At the r²SCAN level, Rb₂TcCl₂F₄ (C2/m) shows a nearest neighbours (Tc–F) of 1.94 Å, a nearest neighbours (Tc–Cl) of 2.38 Å and a nearest neighbours (Rb–F) of 2.89 Å.

At the r²SCAN level, AgScP₂O₇ (P2₁/c) shows a nearest neighbours (P–O) of 1.50 Å, a nearest neighbours (Sc–O) of 2.02 Å and a nearest neighbours (Ag–O) of 2.38 Å.

According to r²SCAN, MnNiRhSn (F4̄3m) has a nearest neighbours (Mn–Ni) of 2.67 Å, a nearest neighbours (Mn–Rh) of 2.67 Å and a nearest neighbours (Ni–Sn) of 2.67 Å.

According to r²SCAN, ZrN (P6₃/mmc) has a nearest neighbours (Zr–N) of 2.29 Å.